Calculated properties

TiN(111)/orthorhombic Hf0.5Zr0.5O2/TiN(111) stack with 5.6 additional O atoms per nm², O atom (bonded to 2 Ti at 2.22 to 2.26 Å, 2 Hf at 2.26 Å and 1 La at 2.44 Å; bonded to the added La; 1.6 Å into the orthorhombic Hf0.5Zr0.5O2 from the electrode's outer plane that the polarization points towards) at La on Ti's site (0.3 Å outside the electrode's outer plane that the polarization points towards) in a stack by PBEsol ΔSCF on r2SCAN geometries (remark: atoms' shifts narrowly missed their lab check; one small model of the interface; the oxide has a head-to-head domain wall; the shift's zero is unsure by a few tenths of an eV) → chemical shift of the O 1s line relative to its mean in defect-free orthorhombic Hf0.5Zr0.5O2 3 to 5.5 Å from the metal -0.58 eV, initial-state part of the O 1s shift (relative to the mean line 3 to 5.5 Å from the metal in the orthorhombic Hf0.5Zr0.5O2 without the defect) 0.03 eV, final-state (screening) part of the O 1s shift (relative to the mean line 3 to 5.5 Å from the metal in the orthorhombic Hf0.5Zr0.5O2 without the defect) -0.61 eV
monoclinic ZrO2, substitutional tellurium on the oxygen site (Te_O), charge +2, on the O site with 3 Zr at 2.05 to 2.16 Å, atom: Zr with 6 O at 2.03 to 2.29 Å and 1 Te at 2.63 Å, 2.5 Å from the defect by PBEsol ΔSCF on r2SCAN geometries (remark: such values missed their lab check, which had only other elements; less sure, as charge may have moved towards the hole) → Zr 3d core-level binding energy shift from the defect-free crystal -0.26 eV
TaAs in I41md, tetragonal, freestanding 0.59 nm thick membrane with (001) surface orientation, made, 4 atomic layers, unlike faces with the top one Ta-terminated, with 8.4 F atoms/nm² adsorbed in an ordered layer on the top face by RPBE on rescaled r2SCAN geometries → electronic density of states D(EF) per atom of the conducting material 0.604 states/(eV atom)
Ce-alloyed polar Pca2₁ ZrO2 with Ce on 6.25% of cation sites, (111) film at +1% biaxial strain, one quasi-random Zr30Ce2O64 cell, lowest unconstrained path found for polarization reversal in 32 formula units by LDA (remark: not checked against measurements; its saddle is one of uniform reversal) → transition-state energy for polarization switching, relative to the initial polar state 23.0 meV per formula unit
interstitial S in the Rh(100) subsurface, 1.7 S atoms/nm², most stable site 2.15 to 4.3 Å deep by RPBE on rescaled rev-vdW-DF2 geometries (remark: the same calculation in rev-vdW-DF2 missed its lab check on pure metals) → absorption energy (S referenced to gas-phase H2S − H2, negative = exothermic) 1.90 eV, energy referenced to sulfur adsorbed on the surface 4.24 eV
diamond cubic Si in Fd-3m, cubic, iron-aluminum pair (Fe_i–Al_Si), net spin 4 μB at charge +1 and 3 μB at charge 0 by HISS → configuration-coordinate difference ΔQ between the q = +1 and q = 0 equilibrium geometries 1.61 amu^½ Å, largest atomic displacement between the +1 and 0 charge states 0.16 Å
ferroelectric Pca2_1 HfO2(001) film sandwiched between Mo(110) electrodes under short-circuit conditions, 8 cation planes thick, bcc Mo strained to fit the film, abrupt single-domain model, polarization counted from cubic fluorite, with 1/2 H added for each outermost cation at its top interface, polarized toward the top interface, at the interface that the polarization points away from by r2SCAN+rVV10 (remark: not checked against measurements) → areal density of contacts between oxygen in the film and molybdenum in the electrode 19.1 per nm², shortest contact distance between film O and electrode Mo atoms 2.06 Å, mean interfacial bond length between film O and electrode Mo 2.19 Å, areal density of contacts between hafnium in the film and molybdenum in the electrode 28.0 per nm², shortest contact distance between film Hf and electrode Mo atoms 2.94 Å, mean interfacial bond length between film Hf and electrode Mo 3.43 Å
zinc-blende CdTe in F-43m, Ag on Cd's site next to P on Te's site, charge +2, Cs symmetry, local vibrational mode: the 3rd highest of 4 by r2SCAN (remark: the structure may be metastable in r2SCAN) → harmonic frequency 252 cm-1, harmonic frequency calculated in the 64-atom host supercell with one k-point 251 cm-1
SiH2I2 adsorbate on θ-TaN(0001) with 100% NH occupancy of the next N layer sites, coverage 1.12 per nm², reacted: split into SiH2I (on N) and I (unbound), 1 I-Si bond opened by r2SCAN+rVV10 (remark: not checked against measurements; an idealized termination; other products may be lower) → reactive adsorption energy relative to the gas-phase molecule (negative = exothermic) -0.72 eV
HfZrO4 in Pc, Sc on Hf's site next to Y on Hf's site, polar orthorhombic phase, Hf and Zr in alternate (001) planes, charge -1, spin 1/2, about C1 symmetry, nucleus: Y with 7 O at 2.16 to 2.43 Å, part of the defect, 2.43 Å from the atom with the most spin by r2SCAN on HSE06 geometries (remark: this charge is never the stable one; the isotropic part lacks core polarization) → ⁸⁹Y Fermi contact coupling a_iso -2.89 MHz, anisotropic ⁸⁹Y hyperfine parameter b (A∥ = a + 2b) -2.01 MHz
α-quartz GeO2 in P3121, F on O's site next to a vacancy of O, charge 0, spin 1/2, about C1 symmetry by r2SCAN on HSE06 geometries (remark: this charge is never the stable one) → total net spin on fluorine atoms 0.01 electrons, total net spin on germanium atoms 0.60 electrons, total net spin on oxygen atoms 0.39 electrons
p(2×2)-O on Ir(111) at a quarter monolayer in fcc hollows, band of the skeletal bend at CH bonded to two C and Ir (mixed with the skeletal bend at Ir bonded to two C and 9 Ir; bend of CH bonded to two C and Ir; the highest in wavenumber of 4 such; 2 modes per cell) at the reacting site after the step RuCp2 → Ru(C5H5)* + C5H5*, 1.0 nm² cell by rev-vdW-DF2 (remark: such values missed their lab check in r2SCAN+rVV10; the product may have lower forms) → harmonic band position averaged over modes with intensities as weights 760 cm-1
aqueous-phase oxidation of SiF2-Si at its Si-Si bond (edge site, H-passivated Si10 cluster, (100) model) by peracetic acid with HF, 3 further explicit waters, etchant at 1 mol/L, its parts already together, multistep oxidation by PBE0-D3(BJ)/SMD//B3LYP-D4 (remark: this method missed its lab check; the change with temperature is unreliable) → log10 of the per-bond transition state theory rate in s⁻¹ at 80 °C with 1 M preformed etchant complex 3.9
initially bare amorphous HfO2, then modified (added HF: 2.5 per nm²), recoil ejection of OH from the surface, kick along the outward normal to the group OH as a whole, which has 3 O-Hf bonds to the surface and whose O lies 1.76 Å below the highest atom, 1.19 nm² cell at 0 K, one trajectory after a recoil of 8.592 eV by r2SCAN molecular dynamics (remark: a learned potential made the glass) → maximum atomic displacement in the slab as the OH clears the surface 1.04 Å
Ga2O3 in the amorphous state, O atom (bonded to 3 Ga; 3.48 Å from the defect) at an O vacancy (charge 0; the missing O was bonded to 3 Ga; nearest metals Ga at 1.4 Å, Ga at 1.5 Å, Ga at 2.8 Å, Ga at 3.2 Å and Ga at 3.3 Å) by r2SCAN (remark: not checked against measurements; a learned potential made the glass; with the core hole its sign may differ) → O 1s BE shift (initial state only) vs. mean O BE of the defect-free film 0.10 eV, defect-induced initial-state shift in the O 1s binding energy of the same atom -0.06 eV
the gas-phase oxidative addition RhCl3 + CH4 → RhH(CH3)Cl3 by r2SCAN-D4//ωB97X-D3(BJ) (remark: the same calculation in ωB97M-V missed its lab check on transition metals' reaction enthalpies; a ground state's spin is unsure; a species has a lower, rearranged form; a species is a high-lying triplet, not what would really form) → ΔH of reaction at 298 K 40.0 kJ mol⁻¹